Within HSE06 on r2SCAN geometries, a Zn atom (neighbours O at 1.95, 1.99 and 2.05 Å; nearest metal Ga at 2.67 Å; 1.63 Å from the defect) with the most spin in its sphere at an O vacancy (charge +1; the missing O was bonded to 1 Ga and 2 Zn; nearest metals Ga at 1.6 Å, Zn at 1.6 Å, Zn at 2.5 Å, Ga at 3.3 Å and Ga at 3.3 Å) in a-GaZnO (Ga:Zn = 1:1) (remark: a learned potential made the glass; this form is never the stable one in HSE06) is found to have a net s spin on the atom (in its PAW sphere) of 0.087 electrons, a net p spin on the atom (in its PAW sphere) of 0.068 electrons and a net d spin on the atom (in its PAW sphere) of 0.003 electrons.
An H atom (neighbours Zn at 1.65 Å (which has 3 O), Zn at 1.95 Å (5 O); nearest O at 2.69 and 2.78 Å) at an O vacancy holding one H (charge 0; as H on metal; the missing O was bonded to 1 In, 1 Ga and 1 Zn; nearest metals Ga at 2.0 Å, In at 2.0 Å, Zn at 2.1 Å, Zn at 2.8 Å and Ga at 3.0 Å) in amorphous InGaZnO4 (cooled at 3 K/ps) was studied in HSE06 on r2SCAN geometries (remark: a learned potential made the glass; it may ionize in a larger cell; this form is never the stable one in HSE06), where its net s spin on the atom (in its PAW sphere) equals 0.035 electrons.
An O atom (neighbours Zn at 1.92 Å (which has 3 O), Zn at 1.93 Å (4 O), Zn at 2.01 Å (4 O), In at 2.13 Å (6 O); 2.42 Å from the defect) with the most spin in its sphere at interstitial H (charge 0; as H on metal; nearest metals Zn at 1.6 Å, Zn at 1.7 Å, Zn at 2.8 Å, In at 2.9 Å and Zn at 3.4 Å) in a-InZnO (In:Zn = 1:3) was studied in LAK on r2SCAN geometries (remark: a learned potential made the glass; the structure isn't a minimum in HSE06; this form is never the stable one in HSE06), where its net s spin on the atom (in its PAW sphere) equals 0.004 electrons and its net p spin on the atom (in its PAW sphere) equals 0.146 electrons.
Within HSE06 on r2SCAN geometries, a Zn atom (neighbours O at 1.93, 1.96, 1.96 and 2.01 Å; nearest metal In at 2.98 Å; 2.66 Å from the defect) at interstitial H (charge 0; as H on metal; nearest metals In at 2.4 Å, Zn at 2.7 Å, Zn at 2.8 Å, Zn at 3.0 Å and In at 3.1 Å) in amorphous multicomponent oxide with In, Ga and Zn cations in a mole ratio of 3:1:2 (remark: a learned potential made the glass; the structure isn't a minimum in HSE06; this form is never the stable one in HSE06) is found to have a net s spin on the atom (in its PAW sphere) of -0.002 electrons, a net p spin on the atom (in its PAW sphere) of -0.002 electrons and a net d spin on the atom (in its PAW sphere) of 0.003 electrons.
An In atom (neighbours O at 2.11, 2.13, 2.14, 2.15 and 2.16 Å; nearest metal Zn at 3.03 Å; 3.25 Å from the defect) at an O vacancy (charge +1; the missing O was bonded to 1 In, 1 Ga and 1 Zn; nearest metals Ga at 1.7 Å, In at 2.0 Å, Zn at 2.3 Å, In at 3.2 Å and Zn at 3.4 Å) in amorphous multicomponent oxide with In, Ga and Zn cations in a mole ratio of 4:2:3 was studied in r²SCAN (remark: a learned potential made the glass; this form is never the stable one in HSE06), where its net s spin on the atom (in its PAW sphere) equals -0.001 electrons, its net p spin on the atom (in its PAW sphere) equals -0.001 electrons and its net d spin on the atom (in its PAW sphere) equals 0.000 electrons.
Within r²SCAN, an In atom (neighbours O at 2.06, 2.08, 2.18, 2.20 and 2.37 Å; nearest metal Zn at 3.25 Å; 4.43 Å from the defect) at an O vacancy (charge +1; the missing O was bonded to 2 In and 2 Ga; nearest metals Ga at 1.8 Å, Ga at 2.1 Å, In at 2.2 Å, In at 2.5 Å and Zn at 3.3 Å) in amorphous multicomponent oxide with In, Ga and Zn cations in a mole ratio of 2:3:1 (remark: a learned potential made the glass; this form is never the stable one in HSE06) is found to have a net s spin on the atom (in its PAW sphere) of 0.004 electrons, a net p spin on the atom (in its PAW sphere) of 0.003 electrons and a net d spin on the atom (in its PAW sphere) of 0.001 electrons.
An O atom (neighbours Ga at 1.90 Å (which has 4 O), Ga at 1.91 Å (4 O), In at 2.25 Å (4 O), Zn at 2.48 Å (5 O); 3.08 Å from the defect) at an O vacancy (charge +1; the missing O was bonded to 1 In and 1 Ga; nearest metals Ga at 1.9 Å, In at 1.9 Å, Ga at 2.7 Å, Zn at 3.0 Å and Ga at 3.6 Å) in amorphous multicomponent oxide with In, Ga and Zn cations in a mole ratio of 1:4:1 was studied in HSE06 on r2SCAN geometries (remark: a learned potential made the glass; this form is never the stable one in HSE06), where its net s spin on the atom (in its PAW sphere) equals 0.008 electrons and its net p spin on the atom (in its PAW sphere) equals 0.066 electrons.
A Zn atom (neighbours O at 1.86, 1.96 and 2.13 Å; H at 1.67 Å; nearest metal Ga at 2.68 Å; 1.67 Å from the defect) at interstitial H (charge 0; as H on metal; nearest metals Zn at 1.7 Å, Zn at 1.7 Å, Zn at 3.3 Å, Ga at 3.4 Å and In at 3.5 Å) in amorphous multicomponent oxide with In, Ga and Zn cations in a mole ratio of 1:1:4 was studied in r²SCAN (remark: a learned potential made the glass; the structure isn't a minimum in HSE06; this form is never the stable one in HSE06), where its net s spin on the atom (in its PAW sphere) equals -0.001 electrons, its net p spin on the atom (in its PAW sphere) equals 0.023 electrons and its net d spin on the atom (in its PAW sphere) equals 0.042 electrons.